Computed values

Within a mean-field microkinetic model on rev-vdW-DF2 (worse than guessing on published processes), thermal ALD of Rh on Rh(111) from Rh(acac)(CO)2, then H2 (doses: 10 Pa for 2 s then 100 Pa for 10 s, with 5 s purges, acac: acetylacetonate) (remark: this model missed its lab check; the model has no sink for the precursor's carbon, so any that stays limits growth; self-limited growth) is found to have a net Rh growth per cycle at 200 °C of 4.4 atoms/nm².